When a pair made of niobium on the hafnium site and magnesium on the hafnium site (Nb_Hf–Mg_Hf) in monoclinic hafnia (space group P21/c, no. 14) (charge 0, spin 1/2, about C1 symmetry, nucleus: O with 3 Hf at 2.05 to 2.19 Å, 2.63 Å from the atom with the most spin) is calculated with hybrid DFT (HSE06) (remark: this charge is never the stable one), the ¹⁷O A_iso is -15.1 MHz, the ¹⁷O dipolar hyperfine coupling T (A∥ = a_iso + 2T) is -11.0 MHz, the atomic spin population (Voronoi partitioning) is 0.062 electrons, the s-orbital spin population in the atom's PAW sphere is 0.002 electrons and the site-projected net spin of p character (PAW sphere) is 0.057 electrons.

We ran r2SCAN on HSE06 geometries on a pair made of zirconium on the aluminum site and chlorine on the oxygen site (Zr_Al–Cl_O) in corundum (aluminum oxide) (charge +1, spin 1/2, about C1 symmetry, nucleus: O with 3 Al at 1.80 to 1.96 Å and 1 Zr at 2.02 Å, 2.02 Å from the atom with the most spin) (remark: in a test radical the isotropic part was over 25% off the all-electron value) and found that its ¹⁷O A_iso is -4.31 MHz and its ¹⁷O dipolar hyperfine coupling T (A∥ = a_iso + 2T) is -6.13 MHz.

We ran r2SCAN on HSE06 geometries on manganese on the zirconium site (Mn_Zr) in m-zirconium dioxide (charge +2, spin 1/2, about C1 symmetry, nucleus: O with 1 Mn at 1.87 Å and 2 Zr at 2.10 Å, 1.87 Å from the atom with the most spin) (remark: the ground state is unsure; may be spin-contaminated; in a test radical the isotropic part was over 25% off the all-electron value) and found that its ¹⁷O A_iso is -1.17 MHz and its ¹⁷O dipolar hyperfine coupling T (A∥ = a_iso + 2T) is 10.8 MHz.

We ran DD-PBE0 on HSE06 geometries on zirconium on the yttrium site (Zr_Y) in cubic yttria (charge 0, spin 1/2, on the Y site with 6 O at a mean 2.28 Å, about C3 symmetry, nucleus: O with 1 Zr at 2.17 Å and 3 Y at 2.26 to 2.32 Å, 2.17 Å from the atom with the most spin, mean of 3 alike) and found that its ¹⁷O A_iso is -6.73 MHz, its ¹⁷O dipolar hyperfine coupling T (A∥ = a_iso + 2T) is -3.73 MHz, its oxygen-17 quadrupole coupling constant (QCC) is -0.92 MHz and its atomic spin population (Voronoi partitioning) is 0.059 electrons.